ScTa (No. 164) / r2SCAN / DOS within ~0.2 eV of EF 1.093 states/eV per atom / average vF 2.274 10⁵ m/s
Li2CdPd (No. 225), in the Li2CdPb lattice / PBE / DOS within ~0.2 eV of EF 0.334 states/eV per atom / average vF 8.490 10⁵ m/s
HfWTi2Si4 (No. 6) / PBE / DOS within ~0.2 eV of EF 0.544 states/eV per atom
CaOsO2Se (No. 123), 9 GPa / LDA (remark: doubtful) / DOS within ~0.2 eV of EF 0.400 states/eV per atom
NbP (P-6m2) / PBEsol / DOS within ~0.2 eV of EF 0.256 states/eV per atom / Hill shear modulus 119.9 GPa / Hill Young's modulus EH 299.7 GPa / c11 279.3 GPa / c12 120.6 GPa / c13 157.3 GPa
Ni3Pd3Sn2 (No. 25) / LDA / DOS within ~0.2 eV of EF 0.542 states/eV per atom
Co2RuSi (Fm-3m), on the lattice of Co2MnSi / WC / DOS within ~0.2 eV of EF 1.419 states/eV per atom / average vF 1.981 10⁵ m/s / spin polarisation near the Fermi level -57.05 % / largest single-site spin moment (m_max) 1.183 μ_B
MoSiC2 (No. 160) / MS2 / DOS within ~0.2 eV of EF 0.366 states/eV per atom / average vF 3.192 10⁵ m/s